Compound	Space group	System	Theory	Remark	Result	lab value
Ge1 Hf1 O4	Cmmm	(100) face, d_slab = 9.8 Å	PBE	-	average nearest-neighbour interatomic distance 1.927 Å; slab thickness between the outermost nuclei 9.236 Å; minimum nearest-neighbour distance 1.825 Å	-
CuAl2O4 spinel	-	-	LDA	-	theoretical E_gap 0.00 eV	-
Nb1 O8 Sc1 Ta1 Y1	P2	-	PBEsol	doubtful	CBM effective mass 2.67 m_0	-
Hf1 O8 Ti2 Zr1	C222	point defect Hf_Ti^{0}, supercell size: 36 atoms	PBEsol	-	mean radial displacement of the defect's first coordination shell (positive outward) 0.085 Å; max. displacement of host atoms 0.123 Å	-
Cu1 Ta1	R-3m	point defect Cu_Ta^{0}, 32-atom simulation cell, Cu-rich chemical potentials	SevenNet-l3i5 (machine-learned potential)	-	formation enthalpy -0.03 eV	-
O2 Ti1	Pnma	substitutional vanadium on the Ti site, 1-in-8 replacement	RPBE+U	-	theoretical HOMO-LUMO gap 2.485 eV	-
Ir2 Ni1 Si6	Immm	-	PBE	-	ΔHf -0.46 eV atom⁻¹	-
Bi1 Cu1 O1 Se1	P4/nmm	(100) face, d_slab = 5.8 Å	vdW-DF-cx	-	work function 4.03 eV	-
Co1 Mn1 Ni2	Pmmm	-	PBEsol	not the ground state	V/N 10.4 Å³ per atom	-
Ge4 S1 Se3	-	point defect I_S in a sheet, 1-in-4 replacement	PBEsol	doubtful	M_tot per cell 0.499 μB; maximum local spin moment 0.039 μB	-
Ag	Fm-3m	(110) surface, 10.0 Å film	SCC-DFTB (tight binding)	-	γ_surf 1.23 J/m2	Ag (Fm-3m): mean surface energy = 1.14 J/m²
N2 Ti1 W1	P-3m1	-	PET-OMat-S (machine-learned potential)	-	ΔHf -0.93 eV atom⁻¹	-
As1 In2 P1	R-3m	(11-20) face, d_slab = 7.8 Å	PBEsol	-	average nearest-neighbour interatomic distance 2.641 Å; slab thickness between the outermost nuclei 6.108 Å; minimum nearest-neighbour distance 2.605 Å	-
As2 Be1 Sn1	R3m	-	PBE	-	length of lattice vector a 4.006 Å; cell length c 19.81 Å	-
As5 P1 Pb1 Sn2 Zn3	I212121	-	PBE	-	density of electronic states g(E) within roughly 0.4 eV on either side of the Fermi level 0.075 states/eV per atom; mixing enthalpy with respect to P-4m2 Zn3PbSn2P6 and P-4m2 Zn3PbSn2As6 1.526 meV atom⁻¹	-
S2 Se2 Sn1 Zr1	-	point defect Cl_Se in a sheet, x_Cl = 25%	PBEsol	doubtful	density of electronic states g(E) within roughly 0.4 eV on either side of the Fermi level 0.185 states/eV per atom	-